Calculated properties

ordered Hf<sub>0.5</sub>Zr<sub>0.5</sub>O<sub>2</sub> [Cmmm, no. 65], calcium on the zirconium site (Ca<sub>Zr</sub>) by DD-RSH-CAM -> ε(+2/+1) − E<sub>v</sub> 0.86 eV, E<sub>c</sub> − ε(+2/+1) 5.66 eV, ε(+1/-1) − E<sub>v</sub> 1.36 eV, E<sub>c</sub> − ε(+1/-1) 5.16 eV, ε(-1/-2) − E<sub>v</sub> 1.64 eV, E<sub>c</sub> − ε(-1/-2) 4.88 eV
rutile MgF<sub>2</sub> [P4<sub>2</sub>/mnm, no. 136], selenium on the fluorine site (Se<sub>F</sub>) by DD-RSH-CAM (remark: the host's gap may be too wide; this method missed its lab check) -> ε(+3/+2) − E<sub>v</sub> 6.04 eV, E<sub>c</sub> − ε(+3/+2) 8.18 eV, ε(+2/+1) − E<sub>v</sub> 6.32 eV, E<sub>c</sub> − ε(+2/+1) 7.90 eV, ε(+1/0) − E<sub>v</sub> 7.06 eV, E<sub>c</sub> − ε(+1/0) 7.15 eV
α-quartz SiO<sub>2</sub> [P3<sub>2</sub>21, no. 154], carbon–copper defect pair (C<sub>O</sub>–Cu<sub>i</sub>), total magnetic moment 1 μB for q = +2 and 2 μB for q = +1 by r2SCAN (remark: may be a broken-symmetry spin state; the spin is unsure; this method missed its lab check) -> ε(+2/+1) − E<sub>v</sub> 0.29 eV, E<sub>c</sub> − ε(+2/+1) 6.31 eV
monoclinic HfO<sub>2</sub>, barium–sulfur defect pair (Ba<sub>Hf</sub>–S<sub>O</sub>), most stable geometry for each charge state by HSE06 (remark: its two charges lie on unlike sites or axes; not checked against measurements) -> ε(0/-2) − E<sub>v</sub> 2.77 eV, shift per unit pressure of the (0/-2) defect level measured from the valence band edge, E<sub>T</sub> − E<sub>V</sub> 9 meV/GPa, ∂(E<sub>CBM</sub> − ε(0/-2))/∂P -8 meV/GPa
tetragonal ordered In<sub>0.5</sub>Al<sub>0.5</sub>P [P-4m2, no. 115], magnesium interstitial (Mg<sub>i</sub>) by DD-RSH-CAM (remark: a lower state may be missing; the guest may have taken a host atom's site; this method missed its lab check) -> ε(+2/0) − E<sub>v</sub> 2.05 eV, E<sub>c</sub> − ε(+2/0) 0.33 eV
wurtzite GaN [P6<sub>3</sub>mc, no. 186], boron–beryllium defect pair (B<sub>Ga</sub>–Be<sub>Ga</sub>), most stable geometry for each charge state by HSE06 (remark: the pair may not be bound; not checked against measurements) -> ε(0/-1) − E<sub>v</sub> 0.93 eV, shift per unit pressure of the (0/-1) defect level measured from the valence band edge, E<sub>T</sub> − E<sub>V</sub> -25 meV/GPa, ∂(E<sub>CBM</sub> − ε(0/-1))/∂P 63 meV/GPa
3C-GaP, platinum on the gallium site (Pt<sub>Ga</sub>), total magnetic moment 1 μB for q = 0 and 0 μB for q = -1 by HISS (remark: the spin is unsure; this method missed its lab check) -> ε(0/-1) − E<sub>v</sub> 1.06 eV, E<sub>c</sub> − ε(0/-1) 1.49 eV
galena (PbS) [Fm-3m, no. 225], ruthenium interstitial (Ru<sub>i</sub>) by G0W0@r²SCAN + r²SCAN+rVV10 relaxation energies (remark: a lower state may be missing; spin-orbit coupling matters here, and is left out; less sure for a partly filled d or f shell; a charge may not be stable; not converged with the cell's size; not checked against measurements) -> ε(+3/+2) − E<sub>v</sub> 0.32 eV
Zn4SeS3 [P-43m], Ni on Zn's site, an ordered alloy by r²SCAN with HSE06 band edges (remark: less sure for a partly filled d or f shell; the host's gap may be too narrow; this method missed its lab check) -> ε(+1/0) − E<sub>v</sub> 0.42 eV, E<sub>c</sub> − ε(+1/0) 2.61 eV, ε(0/-1) − E<sub>v</sub> 2.10 eV, E<sub>c</sub> − ε(0/-1) 0.93 eV
B-Nb2O5 [C2/c], Au on Nb's site by DD-RSH-CAM (remark: spin-orbit coupling matters here, and is left out; less sure for a partly filled d or f shell; a charge may not be stable) -> ε(+4/+3) − E<sub>v</sub> 1.43 eV, E<sub>c</sub> − ε(+4/+3) 3.39 eV, ε(+3/+2) − E<sub>v</sub> 1.52 eV, E<sub>c</sub> − ε(+3/+2) 3.30 eV
cubic MgO [Fm-3m, no. 225], lithium–lithium defect pair (Li<sub>Mg</sub>–Li<sub>Mg</sub>), most stable geometry for each charge state by HSE06 (remark: not checked against measurements) -> ε(0/-1) − E<sub>v</sub> 0.60 eV, shift per unit pressure of the (0/-1) defect level measured from the valence band edge, E<sub>T</sub> − E<sub>V</sub> -2 meV/GPa, ∂(E<sub>CBM</sub> − ε(0/-1))/∂P 67 meV/GPa
2H-MoSe<sub>2</sub>, cerium on the molybdenum site (Ce<sub>Mo</sub>) by DD-RSH-CAM (remark: less sure for a partly filled d or f shell; not checked against measurements) -> ε(0/-1) − E<sub>v</sub> 0.17 eV, E<sub>c</sub> − ε(0/-1) 1.22 eV, ε(-1/-2) − E<sub>v</sub> 0.66 eV, E<sub>c</sub> − ε(-1/-2) 0.72 eV
InAl3P4 [P-43m], Re on Al's site, an ordered alloy by HSE06 (remark: spin-orbit coupling matters here, and is left out; less sure for a partly filled d or f shell; the host's gap may be too narrow) -> ε(+1/0) − E<sub>v</sub> 0.93 eV, E<sub>c</sub> − ε(+1/0) 1.47 eV, ε(0/-1) − E<sub>v</sub> 2.05 eV, E<sub>c</sub> − ε(0/-1) 0.35 eV
Si-I, tellurium–tellurium defect pair (Te<sub>Si</sub>–Te<sub>Si</sub>), total magnetic moment 1 μB for q = +1 and 0 μB for q = 0 by HISS (remark: depends on the cell's size; this method missed its lab check) -> ε(+1/0) − E<sub>v</sub> 1.34 eV, E<sub>c</sub> − ε(+1/0) 0.08 eV
rhombohedral Pb<sub>2</sub>ZrTiO<sub>6</sub> [R3m, no. 160], platinum interstitial (Pt<sub>i</sub>) by r²SCAN with HSE06 band edges + a hydrogenic model with r²SCAN's band mass (remark: a lower state may be missing; spin-orbit coupling matters here, and is left out; less sure for a partly filled d or f shell; the host's gap is unsure) -> ε(+1/0) − E<sub>v</sub> 3.88 eV, E<sub>c</sub> − ε(+1/0) 0.00 eV
tetragonal ordered Ga<sub>0.5</sub>Al<sub>0.5</sub>Sb [P-4m2, no. 115], silver interstitial (Ag<sub>i</sub>), chemically ordered alloy by HSE06 (remark: a lower state may be missing; the guest may have taken a host atom's site; spin-orbit coupling matters here, and is left out; less sure for a partly filled d or f shell; this method missed its lab check) -> ε(+1/-1) − E<sub>v</sub> 0.92 eV, E<sub>c</sub> − ε(+1/-1) 0.17 eV
bixbyite In<sub>2</sub>O<sub>3</sub> [Ia-3, no. 206], gold on the indium site (Au<sub>In</sub>), In site with O coordination number 6 and average bond distance 2.19 Å, supercell moment 1 μB for charge +1, 0 μB for charge 0, metastable atomic arrangement for charge +1 by HISS (remark: one charge is never the lowest (negative U); this method missed its lab check) -> ε(+1/0) − E<sub>v</sub> 1.32 eV, E<sub>c</sub> − ε(+1/0) 2.23 eV
zircon (ZrSiO<sub>4</sub>), ruthenium on the zirconium site (Ru<sub>Zr</sub>) by DD-RSH-CAM (remark: less sure for a partly filled d or f shell) -> ε(+2/+1) − E<sub>v</sub> 0.67 eV, E<sub>c</sub> − ε(+2/+1) 7.33 eV, ε(+1/0) − E<sub>v</sub> 1.99 eV, E<sub>c</sub> − ε(+1/0) 6.01 eV, ε(0/-1) − E<sub>v</sub> 2.79 eV, E<sub>c</sub> − ε(0/-1) 5.21 eV
α-quartz GeO2 [P3121], Mg on Ge's site, net spin 1 μB at charge -1 and 0 μB at charge -2 by DD-r²SCAN -> ε(-1/-2) − E<sub>v</sub> 4.21 eV, E<sub>c</sub> − ε(-1/-2) 3.61 eV
zinc-blende InP, iridium on the indium site (Ir<sub>In</sub>), most stable geometry for each charge state by r2SCAN (remark: the spin is unsure) -> ε(+1/0) − E<sub>v</sub> 0.54 eV, shift per unit pressure of the (+1/0) defect level measured from the valence band edge, E<sub>T</sub> − E<sub>V</sub> -8 meV/GPa, ∂(E<sub>CBM</sub> − ε(+1/0))/∂P 93 meV/GPa
diamond-cubic Ge, iridium at a substitutional site (Ir<sub>Ge</sub>), most stable geometry for each charge state by DD-r²SCAN -> ε(+1/0) − E<sub>v</sub> 0.33 eV, shift per unit pressure of the (+1/0) defect level measured from the valence band edge, E<sub>T</sub> − E<sub>V</sub> -1 meV/GPa, ∂(E<sub>CBM</sub> − ε(+1/0))/∂P 49 meV/GPa
rhombohedral LaAlO3 [R-3c], Co on Al's site by HSE06 (remark: not converged with the cell's size; less sure for a partly filled d or f shell; r2SCAN misplaces the host's 4f levels; a charge may not be stable; the host's gap may be too narrow; this method missed its lab check) -> ε(+2/+1) − E<sub>v</sub> 0.00 eV, E<sub>c</sub> − ε(+2/+1) 5.48 eV
orthorhombic ordered Mg<sub>0.5</sub>Zn<sub>0.5</sub>O [Pmc2<sub>1</sub>, no. 26], gold on the magnesium site (Au<sub>Mg</sub>), chemically ordered alloy by DD-RSH-CAM (remark: spin-orbit coupling matters here, and is left out; less sure for a partly filled d or f shell; the host's gap may be too wide; this method missed its lab check) -> ε(+1/0) − E<sub>v</sub> 2.42 eV, E<sub>c</sub> − ε(+1/0) 3.31 eV, ε(0/-1) − E<sub>v</sub> 3.28 eV, E<sub>c</sub> − ε(0/-1) 2.46 eV
cubic ordered AlSb<sub>0.75</sub>As<sub>0.25</sub> [P-43m, no. 215], boron on the antimony site (B<sub>Sb</sub>), chemically ordered alloy by r²SCAN+rVV10 with HSE06 band edges (remark: not converged with the cell's size; spin-orbit coupling matters here, and is left out) -> ε(-1/-2) − E<sub>v</sub> 0.47 eV, E<sub>c</sub> − ε(-1/-2) 0.96 eV
4H-SiC [P6<sub>3</sub>mc, no. 186], phosphorus–vacancy defect pair (P<sub>Si</sub>–Va<sub>C</sub>), at the hexagonal Si site and the quasi-cubic C site, total magnetic moment 0 μB (charge +3) and 1 μB (charge +2), metastable state of charge +2 by DD-r²SCAN (remark: the pair isn't bound at some charges) -> ε(+3/+2) − E<sub>v</sub> 0.73 eV, E<sub>c</sub> − ε(+3/+2) 2.78 eV
hafnon (HfSiO<sub>4</sub>), platinum interstitial (Pt<sub>i</sub>) by DD-RSH-CAM (remark: a lower state may be missing; spin-orbit coupling matters here, and is left out; less sure for a partly filled d or f shell; this method missed its lab check) -> ε(+2/+1) − E<sub>v</sub> 4.02 eV, E<sub>c</sub> − ε(+2/+1) 4.87 eV, ε(+1/0) − E<sub>v</sub> 4.32 eV, E<sub>c</sub> − ε(+1/0) 4.58 eV, ε(0/-2) − E<sub>v</sub> 6.33 eV, E<sub>c</sub> − ε(0/-2) 2.57 eV
antiferroelectric PbZrO<sub>3</sub>, tin on the lead site (Sn<sub>Pb</sub>), site 4g, CN = 4 (O), d<sub>avg</sub> = 2.50 Å by r²SCAN with HSE06 band edges (remark: a charge may not be stable; the host's gap is unsure) -> ε(0/-4) − E<sub>v</sub> 3.64 eV, E<sub>c</sub> − ε(0/-4) 0.22 eV
Y<sub>3</sub>Al<sub>5</sub>O<sub>12</sub> garnet, barium on the yttrium site (Ba<sub>Y</sub>) by r²SCAN with HSE06 band edges + a polaron self-interaction correction (remark: the host's gap may be too narrow; this method missed its lab check) -> ε(0/-1) − E<sub>v</sub> 1.59 eV, E<sub>c</sub> − ε(0/-1) 4.66 eV
corundum-type Ga<sub>2</sub>O<sub>3</sub>, rhenium on the gallium site (Re<sub>Ga</sub>) by DD-RSH-CAM (remark: spin-orbit coupling matters here, and is left out; less sure for a partly filled d or f shell; the host's gap may be too wide) -> ε(+1/0) − E<sub>v</sub> 5.56 eV, E<sub>c</sub> − ε(+1/0) 0.33 eV
monoclinic ZrO<sub>2</sub>, lanthanum–hydrogen defect pair (La<sub>Zr</sub>–H<sub>i</sub>), most stable geometry for each charge state by r2SCAN (remark: not checked against measurements) -> ε(0/-2) − E<sub>v</sub> 3.31 eV, shift per unit pressure of the (0/-2) defect level measured from the valence band edge, E<sub>T</sub> − E<sub>V</sub> -2 meV/GPa, ∂(E<sub>CBM</sub> − ε(0/-2))/∂P 3 meV/GPa
cubic ordered Mg<sub>0.75</sub>Cd<sub>0.25</sub>Te [P-43m, no. 215], silicon on the magnesium site (Si<sub>Mg</sub>), chemically ordered alloy by G0W0@r²SCAN + r²SCAN+rVV10 relaxation energies (remark: spin-orbit coupling matters here, and is left out; the host's gap may be too narrow; not converged with the cell's size; not checked against measurements) -> ε(+2/+1) − E<sub>v</sub> 1.55 eV, ε(+1/0) − E<sub>v</sub> 1.75 eV
macedonite (PbTiO<sub>3</sub>), gold on the lead site (Au<sub>Pb</sub>) by r²SCAN with HSE06 band edges (remark: spin-orbit coupling matters here, and is left out; less sure for a partly filled d or f shell; the host's gap is unsure; this method missed its lab check) -> ε(+1/-1) − E<sub>v</sub> 1.19 eV, E<sub>c</sub> − ε(+1/-1) 1.86 eV